Simulation summary

formula & space group & theory & remark & result \\
\hline
Al2AuPt & #225 & vdW-DF-cx & - & energy of formation -0.59 eV per atom \\
HOF & P212121 & DD-RSH-CAM & - & theoretical smallest direct gap 12.10 eV \\
MgInNO & Pmc21 & HISS+SOC & - & volume 13.6 Å³ per atom \\
PtRhMo2 & #47 & HSE & doubtful: it includes the strain energy of another functional's geometry & energy of formation -0.28 eV per atom \\